Calculated properties

| Compound | Symmetry | Case | Theory | Remark | Result |
|---|---|---|---|---|---|
| Al2SSe2 | Imm2 | (010) surface, 11.3 Å film | LDA | doubtful: it includes the strain energy of another functional's geometry | surface energy 0.74 J/m² |
| Mg3CdO4 | Cmmm | N substituting for O (next to 1 Cd and 5 Mg), 1 in 16 | LDA | - | net spin moment of the cell 1 μB; largest spin moment on one atom 0.482 μB |